Computed values

compound & space group & system & functional & remark & result \\
\hline
VCrB$_{7}$C & Pm & +2.25% (001) biaxial strain, out-of-plane dimension fixed & PBEsol & - & density of states within about 0.2 eV of the Fermi level 0.142 states/eV per atom; energy relative to the unstrained cell 14.76 meV/atom; mean in-plane stress, positive in tension 13.58 GPa \\
Tl$_{2}$PBr & P4/mmm & same cell size and shape as Sc$_{2}$PBr & r2SCAN+rVV10 & - & density of states within about 0.2 eV of the Fermi level 0.289 states/eV per atom; mean Fermi velocity 8.554 10⁵ m/s \\
TiNb$_{2}$N$_{3}$ & P-3m1 & - & LDA (VWN) & - & density of states within about 0.2 eV of the Fermi level 0.453 states/eV per atom \\
TaWS$_{4}$ & P-6m2 & +3% equibiaxial strain in (0001) & LDA & - & density of states within about 0.2 eV of the Fermi level 0.435 states/eV per atom \\
Ge$_{2}$SbGaTe$_{5}$ & P3m1 & +1.6% equibiaxial strain in (0001) & PBE & doubtful & density of states within about 0.2 eV of the Fermi level 0.232 states/eV per atom \\
FeMoSi$_{2}$ & P2$_{1}$ & +2% equibiaxial strain in (001) & PBEsol & - & density of states within about 0.2 eV of the Fermi level 0.790 states/eV per atom; spin polarisation near the Fermi level 5.41 %; largest spin moment on one atom 0.389 μB; energy relative to the unstrained cell 9.905 meV/atom; mean in-plane stress, positive in tension 6.375 GPa \\
HfSi$_{3}$C$_{2}$Ge$_{2}$ & P3m1 & - & SCAN & - & density of states within about 0.2 eV of the Fermi level 0.274 states/eV per atom \\
RuRh$_{3}$ & P6$_{3}$/mmc & - & PBEsol & - & density of states within about 0.2 eV of the Fermi level 1.462 states/eV per atom \\
InGa$_{2}$Bi$_{3}$ & P3m1 & +0.75% equibiaxial strain in (10-10) & LDA & - & density of states within about 0.2 eV of the Fermi level 0.146 states/eV per atom \\
AuInO2 & P3m1 & - & PBE & - & density of states within about 0.2 eV of the Fermi level 0.422 states/eV per atom; mean Fermi velocity 2.342 10⁵ m/s \\
ThPd2Si2 & I4/mmm & - & PBEsol & - & density of states within about 0.2 eV of the Fermi level 0.453 states/eV per atom \\
TiCo$_{2}$Mn & Fm-3m & - & PBE & - & density of states within about 0.2 eV of the Fermi level 0.471 states/eV per atom; mean Fermi velocity 3.038 10⁵ m/s; spin polarisation near the Fermi level 61.29 %; largest spin moment on one atom 3.056 μB \\
TiNiSi$_{4}$ & Amm2 & - & WC & - & density of states within about 0.2 eV of the Fermi level 0.542 states/eV per atom \\
LiPt$_{2}$CuO$_{6}$ & R32 & - & PBE+U & - & density of states within about 0.2 eV of the Fermi level 0.799 states/eV per atom; largest spin moment on one atom 0.000 μB \\
AgInBi & Imm2 & under uniaxial strain of -1% in the [010] direction & r2SCAN & - & density of states within about 0.2 eV of the Fermi level 0.421 states/eV per atom; mean Fermi velocity 9.696 10⁵ m/s; uniaxial stress, positive in tension -0.240 GPa \\
B2 GdCu & - & at p = 4 GPa & LDA & doubtful & density of states within about 0.2 eV of the Fermi level 0.853 states/eV per atom; mean Fermi velocity 4.390 10⁵ m/s \\
HfCoNiSi$_{2}$ & I-4m2 & -2.4% equibiaxial strain in (001) & revTPSS & - & density of states within about 0.2 eV of the Fermi level 0.652 states/eV per atom; energy relative to the unstrained cell 14.40 meV/atom; mean in-plane stress, positive in tension -7.560 GPa \\
copper(II) oxide & - & 2D form, uniaxially strained in-plane by +2.4%, normal to a shortest lattice vector, remaining dimensions unchanged & revPBE & - & density of states within about 0.2 eV of the Fermi level 0.445 states/eV per atom \\
Pt$_{5}$TlSi & P4/mmm & +2.25% (001) biaxial strain, out-of-plane dimension fixed & PBE & - & density of states within about 0.2 eV of the Fermi level 0.519 states/eV per atom \\
Heusler TiCo$_{2}$Sn & - & - & PBEsol & doubtful & density of states within about 0.2 eV of the Fermi level 0.346 states/eV per atom; spin polarisation near the Fermi level 59.33 % \\
Sr2HfNbO6 & P4/mmm, #123 & - & SCAN & - & density of states within about 0.2 eV of the Fermi level 0.228 states/eV per atom \\
TaMoTe4 & Pm & - & r2SCAN & - & density of states within about 0.2 eV of the Fermi level 0.524 states/eV per atom \\
NbCr & Cmmm & - & PBE & - & density of states within about 0.2 eV of the Fermi level 0.769 states/eV per atom; mean Fermi velocity 5.734 10⁵ m/s \\
Ba$_{3}$P & P6$_{3}$/mcm & - & r2SCAN+SOC & - & density of states within about 0.2 eV of the Fermi level 0.927 states/eV per atom \\
ordered Ge$_{0.5}$Si$_{2.5}$C & R3m & - & GFN1-xTB (tight binding) & doubtful: it relaxed to a cell whose proportions differ from the given one's by over 8% & density of states within about 0.2 eV of the Fermi level 0.086 states/eV per atom \\
Ru2PtNi & P4mm & +2.4% biaxial strain in the (001) plane & PBE & - & density of states within about 0.2 eV of the Fermi level 1.359 states/eV per atom; mean Fermi velocity 3.407 10⁵ m/s; energy relative to the unstrained cell 16.74 meV/atom; mean in-plane stress, positive in tension 8.027 GPa \\
TaReS$_{4}$ & P-6m2 & at p = 2 GPa & PBEsol & - & density of states within about 0.2 eV of the Fermi level 0.737 states/eV per atom \\
FePd$_{2}$Pt & Pmmm & - & PBE & - & density of states within about 0.2 eV of the Fermi level 0.924 states/eV per atom; mean Fermi velocity 3.308 10⁵ m/s; spin polarisation near the Fermi level -32.38 %; largest spin moment on one atom 3.079 μB \\
CaTiNP & R3m & - & PBEsol & - & density of states within about 0.2 eV of the Fermi level 0.250 states/eV per atom; mean Fermi velocity 5.133 10⁵ m/s \\
GeSb$_{2}$Se$_{4}$ & R-3m & - & r2SCAN+rVV10 & doubtful & density of states within about 0.2 eV of the Fermi level 0.328 states/eV per atom \\
AuAgSn3 & C2 & +4.5% uniaxial strain along [100] & r2SCAN+SOC & - & density of states within about 0.2 eV of the Fermi level 0.383 states/eV per atom \\
HfNiGe$_{2}$ & Pmn2$_{1}$ & under uniaxial strain of +2.4% in the [001] direction & LAK & - & density of states within about 0.2 eV of the Fermi level 0.375 states/eV per atom \\